crystal  system  functional  remark  result
SiHMe3 adsorbed on Si(111), with one Cl on each top Si atom  adsorbed without dissociation, 0.87/nm²  r2SCAN+rVV10  -  deformation energy of the surface 0.00 eV; deformation energy of the adsorbate 0.00 eV; interaction energy of the deformed adsorbate and surface -0.28 eV; nonlocal dispersion term of the adsorption energy -0.21 eV
EtSH adsorbed on Ge(111), with one H on each top Ge atom  coverage 0.80 per nm², intact  r2SCAN+rVV10  -  deformation energy of the surface 0.01 eV; deformation energy of the adsorbate 0.00 eV; interaction energy of the deformed adsorbate and surface -0.27 eV; nonlocal dispersion term of the adsorption energy -0.19 eV
SiH3(NMe2) adsorbed on InP(100)-(2×2), ending in P dimers with one H each  coverage 0.72 per nm², intact  r2SCAN+rVV10  -  deformation energy of the surface 0.00 eV; deformation energy of the adsorbate 0.01 eV; interaction energy of the deformed adsorbate and surface -0.52 eV; nonlocal dispersion term of the adsorption energy -0.31 eV
MgCp2 adsorbed on bare hexagonal La2O3(0001)  adsorbed without dissociation, 0.83/nm²  r2SCAN+rVV10  partly dissociated, with a bond stretched by over 18%  deformation energy of the surface 0.99 eV; deformation energy of the adsorbate 2.84 eV; interaction energy of the deformed adsorbate and surface -5.08 eV; nonlocal dispersion term of the adsorption energy -0.63 eV
CH3CH2SH on pristine NiO(100)  adsorbed without dissociation, 0.73/nm²  r2SCAN+rVV10  no Hubbard U  deformation energy of the surface 0.10 eV; deformation energy of the adsorbate 0.03 eV; interaction energy of the deformed adsorbate and surface -1.14 eV; nonlocal dispersion term of the adsorption energy -0.33 eV
ZrCl4 adsorbed on the bare a-HfO2 surface (a = amorphous)  adsorbed without dissociation, 0.84/nm²  r2SCAN+rVV10  partly dissociated, with a bond stretched by over 18%; one small patch, and a learned potential made the glass; at best metastable, as a reacted form is lower in r2SCAN+rVV10  deformation energy of the surface 2.07 eV; deformation energy of the adsorbate 2.76 eV; interaction energy of the deformed adsorbate and surface -8.53 eV; nonlocal dispersion term of the adsorption energy -0.61 eV; zero-point energy change on adsorption 0.03 eV; highest harmonic wavenumber of the adsorbate 429 cm-1
Hf(MeCp)2Me(OMe) adsorbed on amorphous SiO2 with 4.1 Si-CH3 per nm²  coverage 0.69 per nm², intact  r2SCAN+rVV10  one small patch, and a learned potential made the glass  deformation energy of the surface 0.01 eV; nonlocal dispersion term of the adsorption energy -0.60 eV
2,2,6,6-tetramethyl-3,5-heptanedione (enol) adsorbed on hydroxylated anatase TiO2(001), with 4.7 terminal OH per nm²  coverage 0.39 per nm², intact  r2SCAN+rVV10  the real surface's reconstruction is left out  deformation energy of the surface 0.10 eV; deformation energy of the adsorbate 0.07 eV; interaction energy of the deformed adsorbate and surface -1.29 eV; nonlocal dispersion term of the adsorption energy -0.53 eV
SiH3(NiPr2)/r-SnO2(110) (clean)  adsorbed without dissociation, 0.78/nm²  r2SCAN+rVV10  at best metastable, as a reacted form is lower in r2SCAN+rVV10  deformation energy of the surface 0.17 eV; deformation energy of the adsorbate 0.27 eV; interaction energy of the deformed adsorbate and surface -1.95 eV; nonlocal dispersion term of the adsorption energy -0.55 eV
Ti(NMe2)4 adsorbed on Si0.5Ge0.5(100), with OH on each dimer's Si and H on its Ge, on alternate sides of the row  adsorbed without dissociation, 0.82/nm²  r2SCAN+rVV10  one random arrangement of the alloy  deformation energy of the surface 0.18 eV; deformation energy of the adsorbate 0.25 eV; interaction energy of the deformed adsorbate and surface -1.46 eV; nonlocal dispersion term of the adsorption energy -0.59 eV
SiH2Cl2 on the bare GaP(110) surface  adsorbed without dissociation, 0.80/nm²  r2SCAN+rVV10  at best metastable, as a reacted form is lower in r2SCAN+rVV10  deformation energy of the surface 0.03 eV; deformation energy of the adsorbate 0.02 eV; interaction energy of the deformed adsorbate and surface -0.61 eV; nonlocal dispersion term of the adsorption energy -0.29 eV; zero-point energy change on adsorption 0.02 eV; highest harmonic wavenumber of the adsorbate 2307 cm-1
pyridine adsorbed on bare diamond(100), with symmetric dimers (2×1)  adsorbed without dissociation, 0.99/nm²  r2SCAN+rVV10  -  deformation energy of the surface 2.33 eV; deformation energy of the adsorbate 6.35 eV; interaction energy of the deformed adsorbate and surface -14.53 eV; nonlocal dispersion term of the adsorption energy -0.58 eV
HNMe2 adsorbed on AlN(10-10), with one OH on each top Al and one H on each top N  coverage 1.08 per nm², intact  r2SCAN+rVV10  the surface is metastable, as it has a lower form  deformation energy of the surface 0.16 eV; deformation energy of the adsorbate 0.01 eV; interaction energy of the deformed adsorbate and surface -0.82 eV; nonlocal dispersion term of the adsorption energy -0.19 eV
ZrCl4 on the bare TaC(100) surface  adsorbed without dissociation, 0.78/nm²  r2SCAN+rVV10  -  deformation energy of the surface 0.89 eV; deformation energy of the adsorbate 2.62 eV; interaction energy of the deformed adsorbate and surface -7.79 eV; nonlocal dispersion term of the adsorption energy -0.75 eV; zero-point energy change on adsorption 0.04 eV; highest harmonic wavenumber of the adsorbate 316 cm-1
OH adsorbed on bare tetragonal SrTiO3(001), TiO2-ended  coverage 0.83 per nm², intact  r2SCAN+rVV10  a self-trapped state could be lower; the gap nearly closes, so it's sensitive to the cell and method; the real surface's reconstruction is left out  deformation energy of the surface 1.29 eV; deformation energy of the adsorbate 0.01 eV; interaction energy of the deformed adsorbate and surface -3.35 eV; nonlocal dispersion term of the adsorption energy -0.08 eV; zero-point energy change on adsorption 0.11 eV; highest harmonic wavenumber of the adsorbate 3856 cm-1
octafluorocyclobutane adsorbed on fluorinated bixbyite In2O3(111), with 3.4 bridging F per nm²  adsorbed without dissociation, 0.56/nm²  r2SCAN+rVV10  -  deformation energy of the surface 0.01 eV; deformation energy of the adsorbate 0.02 eV; interaction energy of the deformed adsorbate and surface -0.64 eV; nonlocal dispersion term of the adsorption energy -0.35 eV
Si(OEt)4 adsorbed on bare wurtzite ZnO(10-10)  adsorbed without dissociation, 0.54/nm²  r2SCAN+rVV10  -  deformation energy of the surface 0.92 eV; deformation energy of the adsorbate 3.89 eV; interaction energy of the deformed adsorbate and surface -7.72 eV; nonlocal dispersion term of the adsorption energy -0.89 eV
adsorbed MeCpPtMe3 on an adsorbate-free Ni(111) surface  adsorbed without dissociation, 1.20/nm²  r2SCAN+rVV10  partly dissociated, with a bond stretched by over 18%  deformation energy of the surface 0.24 eV; deformation energy of the adsorbate 4.52 eV; interaction energy of the deformed adsorbate and surface -6.69 eV; nonlocal dispersion term of the adsorption energy -1.17 eV
SiMe4 adsorbed on bare GaAs(110)  adsorbed without dissociation, 0.74/nm²  r2SCAN+rVV10  -  deformation energy of the surface 0.01 eV; deformation energy of the adsorbate 0.03 eV; interaction energy of the deformed adsorbate and surface -0.51 eV; nonlocal dispersion term of the adsorption energy -0.31 eV
W(CO)6 on clean Pt(111)  adsorbed without dissociation, 0.94/nm²  r2SCAN+rVV10  the program warned about an electronic state; at best metastable, as a reacted form is lower in r2SCAN+rVV10  deformation energy of the surface 0.59 eV; deformation energy of the adsorbate 2.92 eV; interaction energy of the deformed adsorbate and surface -6.30 eV; nonlocal dispersion term of the adsorption energy -0.97 eV
CO adsorbed on bare tetragonal W2N(001), of the β-Mo2N type  coverage 0.68 per nm², intact  r2SCAN+rVV10  the surface is metastable, as it has a lower form  deformation energy of the surface 0.28 eV; deformation energy of the adsorbate 0.05 eV; interaction energy of the deformed adsorbate and surface -2.49 eV; nonlocal dispersion term of the adsorption energy -0.13 eV; zero-point energy change on adsorption 0.08 eV; highest harmonic wavenumber of the adsorbate 1967 cm-1
MeOH adsorbed on β-Si3N4(0001) with 6.0 Cl and 6.0 NH per nm²  adsorbed without dissociation, 0.67/nm²  r2SCAN+rVV10  -  deformation energy of the surface 0.01 eV; deformation energy of the adsorbate 0.00 eV; interaction energy of the deformed adsorbate and surface -0.26 eV; nonlocal dispersion term of the adsorption energy -0.12 eV; zero-point energy change on adsorption 0.03 eV; highest harmonic wavenumber of the adsorbate 3796 cm-1
HfCp(NMe2)3 adsorbed on a free monolayer of WS2  adsorbed without dissociation, 0.72/nm²  r2SCAN+rVV10  -  deformation energy of the surface 0.00 eV; deformation energy of the adsorbate 0.06 eV; interaction energy of the deformed adsorbate and surface -0.79 eV; nonlocal dispersion term of the adsorption energy -0.64 eV
EtSH adsorbed on bare WC(0001), ending in W  adsorbed without dissociation, 1.14/nm²  r2SCAN+rVV10  at best metastable, as a reacted form is lower in r2SCAN+rVV10  deformation energy of the surface 0.09 eV; deformation energy of the adsorbate 0.04 eV; interaction energy of the deformed adsorbate and surface -2.03 eV; nonlocal dispersion term of the adsorption energy -0.42 eV
SiMe3(NHSiMe3) adsorbed on θ-TaN(0001), with a full layer of NH in the places of the next N  adsorbed without dissociation, 1.12/nm²  r2SCAN+rVV10  an idealized termination  deformation energy of the surface 0.02 eV; deformation energy of the adsorbate 0.08 eV; interaction energy of the deformed adsorbate and surface -0.84 eV; nonlocal dispersion term of the adsorption energy -0.64 eV
N2 on clean Ta(110)  adsorbed without dissociation, 0.81/nm²  r2SCAN+rVV10  -  deformation energy of the surface 0.24 eV; deformation energy of the adsorbate 2.74 eV; interaction energy of the deformed adsorbate and surface -6.52 eV; nonlocal dispersion term of the adsorption energy -0.20 eV; zero-point energy change on adsorption 0.05 eV; highest harmonic wavenumber of the adsorbate 1100 cm-1
Ru(EtCp)2 adsorbed on bare β-Mo2N(001)  adsorbed without dissociation, 0.69/nm²  r2SCAN+rVV10  partly dissociated, with a bond stretched by over 18%; the surface is metastable, as it has a lower form  deformation energy of the surface 1.24 eV; deformation energy of the adsorbate 8.88 eV; interaction energy of the deformed adsorbate and surface -13.01 eV
N2 adsorbed on GaN(0001), with OH on three in four of the top Ga atoms and H2O on the rest  coverage 0.95 per nm², intact  r2SCAN+rVV10  the slab has an unscreened polarization field; the surface is metastable, as it has a lower form  deformation energy of the surface 0.01 eV; deformation energy of the adsorbate 0.00 eV; interaction energy of the deformed adsorbate and surface -0.14 eV; nonlocal dispersion term of the adsorption energy -0.08 eV; zero-point energy change on adsorption 0.02 eV; highest harmonic wavenumber of the adsorbate 2428 cm-1
SF6 adsorbed on bare Pd(111)  coverage 0.95 per nm², intact  r2SCAN+rVV10  -  deformation energy of the surface 0.00 eV; deformation energy of the adsorbate 0.00 eV; interaction energy of the deformed adsorbate and surface -0.33 eV; nonlocal dispersion term of the adsorption energy -0.25 eV